1. Au(PF₃)Cl in solid form, crystalline molecular solid, Pnma symmetry, primitive-cell Z = 4: rev-vdW-DF2 volumetric mass density 4.664 g/cm³, shortest cell axis length 4.644 Å, second largest of the lattice parameters a, b and c 5.350 Å, maximum lattice parameter, max(a, b, c) 18.364 Å, frequency of the lowest optical mode at the Γ point 15 1/cm
2. amorphous form of InGaZnO₄, Zn atom (bonded to 4 O; 4.00 Å from the defect) at an O vacancy holding one H (charge -1; as H on metal; the missing O was bonded to 1 In, 1 Ga and 2 Zn; nearest metals Ga at 1.7 Å, Zn at 2.0 Å, Zn at 2.4 Å, In at 3.1 Å and Ga at 3.2 Å): r2SCAN meta-GGA (remark: such values missed their lab check; a learned potential made the glass; it may ionize in a larger cell; metals trap two of the electrons, and in HSE06 such forms are almost never as stable as charge +1; the sign means little, as η is near 1) C_Q(⁶⁷Zn) 19.0 MHz, asymmetry parameter η of the electric field gradient tensor 0.92
3. the reaction CH3C(C)CH* → CH3CC* + CH* on Si-terminated Mo3Si(110): RPBE//rev-vdW-DF2 reaction barrier measured from the adsorbed reactant 1.60 eV
4. gaseous GaHF, name: fluorohydridogallium: ωB97M-V//ωB97X-D3(BJ) Ga 4p character of the excess-electron orbital in the relaxed anion 40 %, Ga 4s character of the excess-electron orbital in the relaxed anion 28 %, H 1s character of the excess-electron orbital in the relaxed anion 22 %, F 2p character of the excess-electron orbital in the relaxed anion 6 %, √⟨r²⟩ of the excess-electron orbital at the anion's equilibrium structure 2.0 Å
5. one adsorbed Cu atom at a B-type step (triangular microfacet) of Cu(111) with an alternating Cu–Ti step edge: transition-state theory on PBEsol (remark: the same calculation in r2SCAN+rVV10 missed its lab check on barriers; the added element's arrangement is assumed) rate constant k(25 °C) per path for descent of the step by hopping 16000 s⁻¹, rate constant k(100 °C) per path for descent of the step by hopping 730000 s⁻¹, rate constant k(250 °C) per path for descent of the step by hopping 5.5e+07 s⁻¹, rate constant k(400 °C) per path for descent of the step by hopping 6.1e+08 s⁻¹
6. bare Mo(110), reaction [C6H17N2Si]* + MoCp2H2 → H* + [C6H17N2Si]MoH(C5H5)2* (MoCp2H2 = bis(cyclopentadienyl)dihydridomolybdenum) at a full inhibitor layer of bis(dimethylamino)dimethylsilane (bound by SiMe2(NMe2)2 → SiC6H17N2* + ½ H2; 2.0 per nm²), 1.54 nm² cell, gas at 10 Pa: transition-state theory on optB88-vdW//r2SCAN+rVV10 (remark: not checked against measurements; a structure isn't fully relaxed; from a constrained structure, not a true saddle; other bonds change too; the final products' energy is unknown; with estimated vibrations) lg(r_net / s⁻¹) per site, competing pathways excluded, T = 150 °C -26.4, lg(r_net / s⁻¹) per site, competing pathways excluded, T = 250 °C -21.6, lg(r_net / s⁻¹) per site, competing pathways excluded, T = 350 °C -18.3
7. wurtzite GaN, complex of Sc on the Ga site and a missing N atom, spin-polarized, total moment 1 μB at charge state 0 and 2 μB at charge state -1: HISS (remark: the spin is unsure; such barriers missed their lab check, and real ones can be far lower) classical electron trapping barrier from configuration-coordinate potential energy curves, defect charge 0 before capture 0.01 eV, Marcus-theory energy barrier to electron capture, initial charge 0 0.01 eV
8. isolated neutral He–Na atom pair, pair energy minus the sum of the isolated-atom energies, lowest state found: scalar-relativistic LDA (remark: not checked against measurements) pair interaction energy at an interatomic distance of 0.05 Å 4642.0 eV, pair interaction energy at an interatomic distance of 0.07 Å 2991.8 eV, pair interaction energy at an interatomic distance of 0.1 Å 1814.2 eV, pair interaction energy at an interatomic distance of 0.125 Å 1290.4 eV, pair interaction energy at an interatomic distance of 0.15 Å 955.3 eV, pair interaction energy at an interatomic distance of 0.2 Å 565.0 eV
9. amorphous In-Ga-Zn oxide (In:Ga:Zn = 1:3:2), Ga atom (neighbours O at 1.87, 1.88 and 1.89 Å; nearest metal Zn at 2.90 Å; 1.75 Å from the defect) with the most spin in its sphere at an O vacancy (charge +1; the missing O was bonded to 2 Ga and 2 Zn; nearest metals Zn at 1.6 Å, Ga at 1.8 Å, Ga at 2.3 Å, Zn at 2.4 Å and Ga at 3.4 Å): r2SCAN meta-GGA (remark: a learned potential made the glass; this form is never the stable one in HSE06) l = 0 component of the spin population in the atom's PAW augmentation sphere 0.114 electrons, atomic p spin population (PAW sphere) 0.100 electrons, d component of the site-projected spin magnetisation (PAW sphere) 0.006 electrons
10. Pd₅ZnSe (P4/mmm, no. 123), DFT-r2SCAN optimised crystal structure: DFT (PBEsol) ρλ along the a axis at constant λ 38.7 ×10⁻¹⁶ Ω m², ρ₀λ product along c (constant mean free path approximation) 22.8 ×10⁻¹⁶ Ω m², ρ×λ figure of merit (constant mean free path, from the isotropic average of the conductivity tensor) 31.4 ×10⁻¹⁶ Ω m²
11. amorphous In-Ga-Zn oxide (In:Ga:Zn = 3:1:1), O atom (bonded to 1 In, 1 Ga and 2 Zn; 3.25 Å from the defect) at interstitial H (charge +1; as a hydroxyl; nearest metals In at 2.6 Å, Zn at 2.7 Å, In at 2.7 Å, Ga at 2.7 Å and In at 2.8 Å): LAK on r2SCAN geometries (remark: such values missed their lab check; a learned potential made the glass) ¹⁷O quadrupole coupling constant (C_Q) -3.34 MHz
12. wurtzite AlN, Ge on the N site, charge q = +1, electron spin 1, symmetry ≈ Cs: r2SCAN on HSE06 geometries total net spin on aluminum atoms 0.45 electrons, total net spin on germanium atoms 0.92 electrons, total net spin on nitrogen atoms 0.64 electrons
13. TiO₂ in the rutile structure with B on 2 of the Ti sites and 1 O site left vacant in 16 formula units, most stable of the configurations considered, sp. gr. P1, a ≤ b (ideal rutile axes), single domain at 0 K, cell fixed at its stress-free shape and volume: DFT-LDA (remark: the same calculation in r2SCAN+rVV10 missed its lab check; the cell is polar, so this may be a frozen ferroelectric's response; undoped rutile TiO2 comes out much too soft) mean static dielectric constant ε_0 72.0, total (electronic + ionic) dielectric constant along a 64.3, static relative permittivity along the b axis 72.0, static ε_r along c 79.9
14. Ge-substituted Pca2₁ ZrO₂, 6.25% of cation sites, (111) film, in-plane biaxial strain -1%, a single quasi-random Zr₃₀Ge₂O₆₄ configuration: r2SCAN+rVV10 effective coordination number of Ge 5.4, mean bond length around Ge 1.905 Å, effective coordination number of Zr 6.5, mean bond length around Zr 2.129 Å, effective coordination number of O 3.2, mean bond length around O 2.109 Å
15. wurtzite BeO, missing Be atom, most favourable atomic arrangement for each defect charge: HSEsol (remark: not checked against measurements) ε(0/-) − E_v 1.76 eV, pressure derivative of the (0/-1) level position above the valence-band maximum 5 meV/GPa, ∂(E_CBM − ε(0/-1))/∂P 45 meV/GPa
16. gas-phase dissociative electron attachment e⁻ + SeCl(SMe) → Se(SMe) + Cl⁻: ωB97M-V//ωB97X-D3(BJ) (remark: not checked against measurements) thermochemical threshold E_th(0 K) -1.21 eV
17. reaction [WO(C₆H₄O₂)(OH)₂(H₂O)](aq) ⇌ [WO₂(C₆H₄O₂)(OH)(H₂O)]⁻(aq) + H⁺(aq), ligand, in any protonation state: catecholate: LC-ωPBE-D3(BJ)/SMD//B3LYP-D4 with no outer waters and a literature proton hydration energy (remark: the same calculation in ωB97M-V/SMD missed its lab check; the method's mean absolute error on like measurements is 4.1 log units) pK_a at 25 °C 1.5
18. isolated neutral Mn–Ag atom pair, best candidate found for the electronic ground state: scalar-relativistic r2SCAN highest occupied molecular orbital energy at a separation of 1.2 Å -3.61 eV, highest occupied molecular orbital energy at a separation of 1.3 Å -4.03 eV, highest occupied molecular orbital energy at a separation of 1.4 Å -3.88 eV, highest occupied molecular orbital energy at a separation of 1.5 Å -3.63 eV, highest occupied molecular orbital energy at a separation of 1.6 Å -3.80 eV, highest occupied molecular orbital energy at a separation of 1.8 Å -3.95 eV
19. AlH(CH₃)Cl* → AlHCl* + CH₃* on Al-terminated Al₃Ti(110): harmonic transition-state theory on optB88-vdW//rev-vdW-DF2 (remark: the same calculation in rev-vdW-DF2 missed its lab check on barriers; the saddle is mainly another motion than the bond's breaking) lg(k_fwd/s⁻¹) at 200 °C 7.0, lg(k_fwd/s⁻¹) at 300 °C 8.0, lg(k_fwd/s⁻¹) at 400 °C 8.7, log10(k_rev/s⁻¹) at 300 °C, per site at unit coverages 11.1, log10 γ at 300 °C, γ = reaction probability per gas-surface collision 0.0
20. gas-phase reaction SiCl3(CH2CH2CH3) + HOSiH2OSiH2OH → SiCl2(CH2CH2CH3)(OSiH2OSiH2OH) + HCl, path: proton relay through the neighboring OH; second reactant: a molecular model of a pair of neighbouring silanols; surface modeled: silica: transition-state theory with Eckart tunneling on ωB97M-V//ωB97X-D3(BJ) (remark: not checked against measurements; the direct proton transfer may be lower; part of the path wasn't followed, so the barrier may be higher) log10 of the high-pressure-limit rate constant (cm³ molecule⁻¹ s⁻¹) at 100 °C -26.2, log10 of the high-pressure-limit rate constant (cm³ molecule⁻¹ s⁻¹) at 200 °C -24.4, log10 of the high-pressure-limit rate constant (cm³ molecule⁻¹ s⁻¹) at 300 °C -23.1, log10 of the high-pressure-limit rate constant (cm³ molecule⁻¹ s⁻¹) at 400 °C -22.3
21. aqueous cleavage of the Si-O bond of Si(CH3)-O at a corner of the cage Si4O6, whose other corners bear H (a cluster model of a low-k organosilicate) by water, in neat water with 3 additional explicit waters, direct route without adduct formation: PBE0-D3(BJ)/SMD//B3LYP-D4 (remark: this method missed its lab check) complexation free energy at 25 °C (reactant complex minus separated reactants) 23.1 kJ mol⁻¹, ΔG_TS vs. isolated reactants (Si–O formation + Si–O scission + 4 H transfers, T = 25 °C) 79.8 kJ mol⁻¹, relative free energy of the product complex (PC) at 25 °C, with the sum of the isolated reactants set to zero -50.8 kJ mol⁻¹
22. VRh (P4/mmm), r2SCAN structure: HSE06 + Boltzmann transport with a constant mean free path (remark: the same calculation in r2SCAN missed its lab check; the lattice has imaginary phonons at 295 K in one or more functionals) ordinary low-field Hall coefficient R_H for B ∥ a at 295 K (negative for electrons) 0.962 ×10⁻¹⁰ m³/C, ordinary part of the weak-field Hall coefficient at 295 K for H//c (R_H < 0 if electron-like) 0.446 ×10⁻¹⁰ m³/C, 295 K ordinary Hall coeff. (low field, avg. over directions, − for electrons, + for holes) 0.790 ×10⁻¹⁰ m³/C
23. HI on Mo/N-terminated β-Mo₂N(001): optB88-vdW//rev-vdW-DF2 (remark: the same calculation in rev-vdW-DF2 missed its lab check on binding energies) harmonic free energy of adsorption at 10 Pa and 200 °C 0.24 eV, harmonic free energy of adsorption at 10 Pa and 300 °C 0.45 eV, harmonic free energy of adsorption at 10 Pa and 400 °C 0.67 eV
24. the reaction PF3* → PF2* + F* on Ir(111): r2SCAN+rVV10//rev-vdW-DF2 (remark: the same calculation in rev-vdW-DF2 missed its lab check) reaction barrier measured from the adsorbed reactant 1.43 eV, apparent activation barrier, referenced to the gas-phase reactant -1.07 eV
25. amorphous In-Ga oxide (In:Ga = 1:2), O atom (bonded to 1 In and 2 Ga at 1.85 to 2.07 Å) (the higher in coupling of 2 such), defect-free, quenched sample 1: r2SCAN with semicore states (remark: such values missed their lab check; a learned potential made the glass) ¹⁷O quadrupole coupling constant (C_Q) 6.53 MHz
26. TiO₂ in the rutile structure with La on 2 of the Ti sites and 1 O site left vacant in 8 formula units, most stable structure found, P1 symmetry, monodomain (101) film epitaxially constrained to MoO₂, axes referred to ideal rutile, evaluated at fixed strain and 0 K: r2SCAN+rVV10 with PBEsol's Born charges and ε∞ (remark: this method missed its lab check; the rutile cell is probably only metastable; the rutile cell is partly reconstructed; for one orientation of the dopants; undoped rutile TiO2 comes out much too soft) mean static dielectric constant ε_0 23.2, static ε_r perpendicular to the film surface 30.6, total (electronic + ionic) dielectric constant along a 21.5, static relative permittivity along the b axis 20.3, static ε_r along c 27.6
27. Au(111) with 7.7 F per nm² on its terrace, etch step *AuF + *F → AuF2(g) (the Au is an adatom, and takes F from the terrace), 1.16 nm² cell: r2SCAN+rVV10 (remark: not checked against measurements) barrier for the reverse step, starting from the adsorbed products 1.19 eV
28. amorphous SiO₂ film surface with an areal OH density of 4.1/nm², reaction O-[C6H15Si]* + HfCl4 → O-HfCl3* + [C6H15Si]Cl at a full inhibitor layer of butyl(dimethylamino)dimethylsilane (bound by SiMe2(nBu)(NMe2) + H* → SiC6H15* + C2H7N; 2.1 per nm²), less one molecule per cell,, 10 Pa gas pressure, 1.45 nm² cell: transition-state theory on HSE06-D3(BJ)//r2SCAN+rVV10 (remark: not checked against measurements; one patch of a glass that a learned potential made; the slab has a lower form; with estimated vibrations) log10 of the rate constant from the adsorbed state in s⁻¹ at 250 °C -2.0
29. gaseous Ta(NH2), name: amidotantalum: PBE0-D3(BJ)//ωB97X-D3(BJ) (remark: not checked against measurements) EA_vert 0.26 eV, adiabatic electron affinity 0.29 eV, vertical detachment energy of the anion 0.36 eV
30. In-Ga-Zn oxide (amorphous, 3:1:2 metal atomic ratio), In atom (bonded to 5 O; 2.58 Å from the defect) at interstitial H (charge +1; as a hydroxyl; nearest metals Ga at 2.4 Å, In at 2.6 Å, In at 2.6 Å, Zn at 2.7 Å and In at 2.8 Å): HSE06 on r2SCAN geometries (remark: such values missed their lab check, which had only other elements; a learned potential made the glass; the sign means little, as η is near 1) C_Q(¹¹⁵In) -174 MHz
31. baddeleyite (ZrO₂), missing O atom, 4-coordinate O site, mean O–Zr bond length 2.21 Å, spin-only moments 1 μB (charge +1) and 0 μB (charge 0), charge +1 in a higher-lying local minimum: HISS (remark: such values missed their lab check) Franck–Condon energy E_FC in final charge state +1, from the ground-state geometry of initial charge state 0 0.96 eV, Huang–Rhys factor in charge state +1, starting from the geometry of charge state 0 22, effective harmonic phonon energy of the q = +1 potential energy curve in the +1/0 configuration coordinate diagram 36 meV, Franck–Condon energy E_FC in final charge state 0, from the ground-state geometry of initial charge state +1 0.95 eV, Huang–Rhys factor in charge state 0, starting from the geometry of charge state +1 21, effective harmonic phonon energy of the q = 0 potential energy curve in the +1/0 configuration coordinate diagram 37 meV
32. HfO2 on GaN(0001), Hf atom (bonded to 3 O at 1.97 to 2.11 Å and 3 N at 2.24 to 2.31 Å; 0.5 Å into the amorphous HfO2 from the interface at the N face (000-1) of GaN) in a stack: HSE06 ΔSCF (remark: atoms' shifts narrowly missed their lab check; one small model of the interface; the frozen core made Hf's shifts 21% too large in test molecules) Hf 4f core-electron binding energy shift (ΔCEBE), with the a-HfO₂ interior average set to zero -0.29 eV